GeI2/WTeSe heterobilayer | r²SCAN+rVV10 with HSE06 band edges (remark: this method failed a lab check: barrier for holes) | valence-band edge of WTeSe above that of GeI2: 0.871 eV
MgI2 on In2Se3-oct | r²SCAN+rVV10 with HSE06 band edges (remark: this method failed a lab check: barrier for holes) | valence-band edge of In2Se3-oct above that of MgI2: -0.126 eV
CdI2/PbFI heterobilayer | r²SCAN+rVV10 with HSE06 band edges (remark: this method failed a lab check: barrier for holes) | valence-band edge of PbFI above that of CdI2: -0.300 eV
HfS3 on ZrSe3 | r²SCAN+rVV10 with HSE06 band edges (remark: this method failed a lab check: barrier for holes) | valence-band edge of ZrSe3 above that of HfS3: 0.762 eV
WTeS on ZrSe2 | r²SCAN+rVV10 with HSE06 band edges (remark: this method failed a lab check: barrier for holes) | valence-band edge of ZrSe2 above that of WTeS: 0.0604 eV
MoTeSe/PtTeS heterobilayer | r²SCAN+rVV10 with HSE06 band edges (remark: this method failed a lab check: barrier for holes) | valence-band edge of PtTeS above that of MoTeSe: -0.565 eV
CdCl2/HfS2 heterobilayer | r²SCAN+rVV10 with HSE06 band edges (remark: this method failed a lab check: barrier for holes) | valence-band edge of HfS2 above that of CdCl2: 2.03 eV
Ca(OH)2/SnS heterobilayer | r²SCAN+rVV10 with HSE06 band edges (remark: this method failed a lab check: barrier for holes) | valence-band edge of SnS above that of Ca(OH)2: 1.19 eV
Mo0.75W0.25S2 on PtSeS | r²SCAN+rVV10 with HSE06 band edges (remark: this method failed a lab check: barrier for holes) | valence-band edge of PtSeS above that of Mo0.75W0.25S2: -0.564 eV
PtSTe/WTeS heterobilayer | r²SCAN+rVV10 with HSE06 band edges (remark: this method failed a lab check: barrier for holes) | valence-band edge of WTeS above that of PtSTe: -0.943 eV
SnSe2/TiNBr heterobilayer | r²SCAN+rVV10 with HSE06 band edges (remark: this method failed a lab check: barrier for holes) | valence-band edge of TiNBr above that of SnSe2: -0.431 eV
BiOI/InSe heterobilayer | r²SCAN+rVV10 with HSE06 band edges (remark: this method failed a lab check: barrier for holes) | valence-band edge of InSe above that of BiOI: 0.393 eV
phosphorene/GaTe heterobilayer | r²SCAN+rVV10 with HSE06 band edges (remark: this method failed a lab check: barrier for holes) | valence-band edge of GaTe above that of phosphorene: -0.312 eV
PbI2/MoS2 heterobilayer | r²SCAN+rVV10 with HSE06 band edges (remark: this method failed a lab check: barrier for holes) | valence-band edge of MoS2 above that of PbI2: 0.560 eV
ScOBr on SnSe | r²SCAN+rVV10 with HSE06 band edges (remark: this method failed a lab check: barrier for holes) | valence-band edge of SnSe above that of ScOBr: 3.44 eV
GaS on InSe | r²SCAN+rVV10 with HSE06 band edges (remark: this method failed a lab check: barrier for holes) | valence-band edge of InSe above that of GaS: 0.383 eV
BiBrTe/antimonene heterobilayer | r²SCAN+rVV10 with HSE06 band edges (remark: this method failed a lab check: barrier for holes) | valence-band edge of antimonene above that of BiBrTe: 1.02 eV
InSe/WS2 heterobilayer | r²SCAN+rVV10 with HSE06 band edges (remark: this method failed a lab check: barrier for holes) | valence-band edge of WS2 above that of InSe: 0.580 eV
SnSe2/InSe heterobilayer | r²SCAN+rVV10 with HSE06 band edges (remark: this method failed a lab check: barrier for holes) | valence-band edge of InSe above that of SnSe2: 0.0160 eV
GaS/MoSTe heterobilayer | r²SCAN+rVV10 with HSE06 band edges (remark: this method failed a lab check: barrier for holes) | valence-band edge of MoSTe above that of GaS: 2.07 eV
LaOBr/PtSeTe heterobilayer | r²SCAN+rVV10 with HSE06 band edges (remark: this method failed a lab check: barrier for holes) | valence-band edge of PtSeTe above that of LaOBr: 3.14 eV
ZrNCl/MoSi2N4 heterobilayer | r²SCAN+rVV10 with HSE06 band edges (remark: this method failed a lab check: barrier for holes) | valence-band edge of MoSi2N4 above that of ZrNCl: 1.46 eV
WSeTe/ZrS2 heterobilayer | r²SCAN+rVV10 with HSE06 band edges (remark: unreliable, as it has next to no gap; this method failed a lab check: barrier for holes) | valence-band edge of ZrS2 above that of WSeTe: -1.81 eV
WTeS/Mo0.5W0.5S2 heterobilayer | r²SCAN+rVV10 with HSE06 band edges (remark: this method failed a lab check: barrier for holes) | valence-band edge of Mo0.5W0.5S2 above that of WTeS: -0.0461 eV